First-principles data

Task: estimate the r2SCAN ΔSCF on r2SCAN+rVV10 geometries result for an F atom (bonded to Xe, and to Hf of the surface) of intact adsorbed XeF2 on am-HfO2 with a surface OH concentration of 6.7 per nm² (coverage 0.84 per nm²) (remark: its lab check passed, but had no case like this; one small patch, and a learned potential made the glass; at best metastable, as a reacted form is lower; less sure, as electrons probably drifted into a level that the hole pulls down).
Answer: F 1s binding energy (referenced to the vacuum level of the adsorbate-free surface, calibrated to one measured line) 690.25 eV

Task: estimate the HSE06 ΔSCF on r2SCAN+rVV10 geometries result for a C atom (in C11H24HfN3; bonded to 3 H and N; one of 6 alike) of reacted HfCp(NMe2)3 (turned into C11H24HfN3 (with H from the slab, on O)) on hydroxyl-covered anatase TiO2(001) with a terminal OH density of 4.7 × 10¹⁴ cm⁻² (coverage 0.78 per nm²) (remark: not checked against measurements; the real surface's full reconstruction is left out; other products may be lower).
Answer: C 1s core-level shift relative to C bonded to 3 H and one N in gas-phase CpHf(NMe2)3 -0.02 eV

Task: estimate the r2SCAN+rVV10 result for a C atom (in C8H23HfN4; bonded to 3 H and N; C-N 1.45 Å; one of 2 alike) of the adsorbed product of the step O-Hf(NEtMe)3* + Me2NNH2 → O-Hf(NEtMe)2(NHNMe2)* + HNEtMe (earlier: Hf(NEtMe)4 binds at O-H and loses NEtMe as HNEtMe) on α-cristobalite SiO2(101) surface with 4.9 single silanol groups per nm² (coverage 0.61 per nm²) (remark: the product may have lower forms).
Answer: shortest C-H bond distance 1.09 Å, max. C-H bond distance 1.10 Å and vertical distance above the highest heavy atom of the adsorbate-free surface 3.9 Å

Task: estimate the LAK on r2SCAN geometries result for an O atom (bonded to 2 Ga and 1 Zn; 2.79 Å from the defect) at an O vacancy holding one H (charge -1; as H on metal; the missing O was bonded to 1 In, 2 Ga and 1 Zn; nearest metals Ga at 1.8 Å, In at 2.5 Å, Ga at 2.5 Å, Zn at 2.7 Å and Zn at 2.9 Å) in reduced-density amorphous InGaZnO4 (ρ = 5.53 g cm⁻³) (remark: such values missed their lab check; a learned potential made the glass; it may ionize in a larger cell; metals trap two of the electrons, and in HSE06 such forms are almost never as stable as charge +1; includes a lasting rearrangement of the glass).
Answer: electric quadrupole coupling constant C_Q of the O-17 nucleus 5.55 MHz

Q: What does PBEsol + Boltzmann transport give for annealed hcp Ru(10-10) surface with 7.6 randomly deposited H atoms per nm² (mean of 2 samples, cut with its top layer 0.78 Å above the next, 92 Å² surface cell) (remark: the same calculation in r2SCAN missed its lab check; the samples are probably one ordered structure)?
A: The 1 − p, with p the Fuchs specularity parameter (0 for specular reflection) is 0.591, the one surface's contribution to (ρ − ρ0)d in a thick film, averaged over all current directions is 4.01 μΩ cm nm, the surface-scattering contribution to the resistivity–thickness product per surface, thick-film limit, current along [1-210] is 4.83 μΩ cm nm and the surface-scattering contribution to the resistivity–thickness product per surface, thick-film limit, current along [0001] is 3.18 μΩ cm nm.

Task: estimate the HSE06-D3(BJ)//r2SCAN+rVV10 result for the reaction Mo(cht)(CO)2* + H2 → Mo(cht)(CO)2(H2) (which leaves the surface) on Mo(cht)(CO)2* on a-Si3N4 (4.3 NH2 and 4.3 NH per nm²), formed via Mo(cht)(CO)3 → Mo(cht)(CO)2* + CO (1.16 nm² cell) (remark: not checked against measurements; its edge-sharing tetrahedra may be unusually reactive; one patch of a glass that a learned potential made; the slab has a lower form).
Answer: E(adsorbed products) − E(separated reactants) 0.49 eV, ΔEr for non-interacting reactants going to non-interacting products 1.24 eV and desorption energy of the gaseous by-product 0.75 eV

Task: estimate the HSE06 result for an N atom (bonded to 3 Si at 1.70 to 1.71 Å; 3.7 Å into the amorphous Si4O5N2 from the interface) in a stack of Si4O5N2/Si(001) interface (remark: one small model of the interface).
Answer: nitrogen partial atomic charge (IAO scheme, ground state) -1.18 e

Q: What does ωB97M-V//ωB97X-D3(BJ) give for gaseous HfF4(CO) (name: carbonyltetrafluorohafnium)?
A: The C 2p weight in the excess-electron MO of the relaxed anion is 49 %, the O 2p weight in the excess-electron MO of the relaxed anion is 23 %, the Hf 5d weight in the excess-electron MO of the relaxed anion is 17 %, the contribution from outside the free atoms' occupied shells to the extra electron's orbital in the optimised anion is 6 % and the excess-electron orbital RMS radius (optimised anion) is 1.6 Å.

Q: What does HSE06 give for oxygen vacancy (V_O) close to the interface between amorphous HfO2 and amorphous Al2O3 (3.1 Å into the amorphous Al2O3 from interface 2, at a site bonded to 3 Al) (remark: one site in one model; shallow levels aren't counted; the defect moves or rebonds away from this site; a lower structure may be missing)?
A: The thermodynamically stable charge state with EF at the valence band maximum of amorphous HfO2 is 2 e and the most stable charge state when EF lies at the CBM of a-HfO2 is 0.00 e.

Task: estimate the optB88-vdW//rev-vdW-DF2 result for the dissociation of adsorbed cyclo[CH(O)CHCHCHCH] into adsorbed Cp and O on Mo(111) (remark: not checked against measurements).
Answer: reaction energy at infinite separation of the adsorbed species -1.45 eV

Task: estimate the DD-PBE0 on HSE06 geometries result for Ni on Si's site in diamond cubic Si (Fd-3m) (charge +1, spin 1/2, about C3v symmetry, nucleus: Si with 1 Ni at 2.28 Å and 3 Si at 2.36 Å, 2.28 Å from the atom with the most spin) (remark: sensitive to the k-mesh; the isotropic part lacks core polarization).
Answer: isotropic part of the ²⁹Si hyperfine tensor -90.8 MHz and axial spin-dipolar term b of the ²⁹Si A-tensor (A∥ = a_iso + 2b) -26.0 MHz

Task: estimate the HSE06 (partly with r2SCAN force constants) + T-matrix and Boltzmann transport result for In-site Al in bixbyite indium oxide (Ia-3) (S6-symmetric In site, charge +2, no free-carrier scattering, 1e20 defects/cm³) (remark: the same calculation in r2SCAN missed its lab check on dopants that give free carriers; the defect's scattering is probably a little low; rough, as an atom is too loosely held to be harmonic).
Answer: lattice contribution to the thermal conductivity at 200 K 9.90 W m-1 K-1, lattice contribution to the thermal conductivity at 400 K 6.08 W m-1 K-1 and lattice contribution to the thermal conductivity at 600 K 4.62 W m-1 K-1